compound & space group & system & method & remark & result \\
\hline
Sr$_2$HfMnO$_6$ & #123 & (001) biaxial strain, ε = +1.2% & PET-OMat-S (machine-learned potential) & not the ground state & strain energy per atom 3.738 meV/atom; average of the two in-plane principal stresses (tension taken as positive) 3.729 GPa \\
ordered Ta$_{0.5}$Nb$_{0.5}$N & #44 & under biaxial strain of +3% in the (001) plane, other dimensions fixed & LDA & - & strain energy per atom 52.94 meV/atom; average of the two in-plane principal stresses (tension taken as positive) 25.18 GPa \\
LiCuZr$_4$Sb$_6$ & #121 & uniaxially strained by -3% along [110] & vdW-DF-cx & doubtful & strain energy per atom 4.648 meV/atom \\
AlGaO$_3$ & #161 & (0001) biaxial strain, ε = +2.4% & SevenNet-l3i5 (machine-learned potential) & - & strain energy per atom 15.61 meV/atom; average of the two in-plane principal stresses (tension taken as positive) 10.78 GPa \\
BaTl$_2$ & #194 & under biaxial strain of +1.5% in the (0001) plane, other dimensions fixed & PBEsol & - & strain energy per atom 3.772 meV/atom; average of the two in-plane principal stresses (tension taken as positive) 1.319 GPa \\
ordered In$_{0.125}$Ga$_{0.75}$Al$_{0.125}$N & #8 & uniaxial ε_[100] = +3%, ε$_⊥$ = 0 & PET-OMAD-S (machine-learned potential) & - & strain energy per atom 10.56 meV/atom; σ$_{uniaxial}$ (tensile > 0) 9.396 GPa \\
MoB (molybdenum monoboride) & #141 & (100) biaxial strain, ε = +2% & PET-OMAD-S (machine-learned potential) & - & strain energy per atom 12.71 meV/atom; average of the two in-plane principal stresses (tension taken as positive) 9.748 GPa \\
ordered Cd$_{0.2}$Hg$_{0.8}$S & #119 & uniaxially strained by +1.5% along [110] & PET-OMat-S (machine-learned potential) & - & strain energy per atom 0.562 meV/atom; σ$_{uniaxial}$ (tensile > 0) 0.432 GPa \\
ordered TaAs$_{0.5}$P$_{0.5}$ & #44 & uniaxial ε_[010] = +4.5%, ε$_⊥$ = 0 & r2SCAN & - & strain energy per atom 32.34 meV/atom; σ$_{uniaxial}$ (tensile > 0) 13.45 GPa \\
wurtzite indium arsenide & - & under biaxial strain of +1% in the (11-20) plane, other dimensions fixed & PET-OMat-S (machine-learned potential) & - & strain energy per atom 2.131 meV/atom; average of the two in-plane principal stresses (tension taken as positive) 1.108 GPa \\
Ti$_2$PbC MAX phase & - & (0001) biaxial strain, ε = +1.5% & PET-OMAD-S (machine-learned potential) & - & strain energy per atom 6.119 meV/atom; average of the two in-plane principal stresses (tension taken as positive) 4.230 GPa \\
CuGaW$_2$O$_8$ & #3 & under biaxial strain of +3% in the (001) plane, other dimensions fixed & PET-MAD-S 1.6+D3(BJ) (machine-learned potential) & - & strain energy per atom 18.18 meV/atom; average of the two in-plane principal stresses (tension taken as positive) 8.184 GPa \\
PdNi & #166 & (0001) biaxial strain, ε = -0.75% & MEAM (force field) & - & strain energy per atom 1.638 meV/atom; average of the two in-plane principal stresses (tension taken as positive) -2.718 GPa \\
monoclinic AlNbO4 & C2/m & +0.5% uniaxial strain along [001] & CHGNet 0.3.0 (machine-learned potential) & - & strain energy per atom 0.214 meV/atom; σ$_{uniaxial}$ (tensile > 0) 1.036 GPa \\
fluorite calcium fluoride & - & under biaxial strain of +2% in the (001) plane, other dimensions fixed & PBE & doubtful & strain energy per atom 5.326 meV/atom \\
HfZr4C2N3 & R-3m & +1.2% uniaxial strain along [0001] & PET-OMat-S (machine-learned potential) & - & strain energy per atom 1.887 meV/atom; σ$_{uniaxial}$ (tensile > 0) 4.019 GPa \\